Cs3KCo2Cl8 in P-3m1 by r²SCAN+U+rVV10 -> basal-plane hole effective mass 35 m₀
PdPt12Sn3 in P4/mmm by DFT (r2SCAN) -> heat of formation -0.28 eV/atom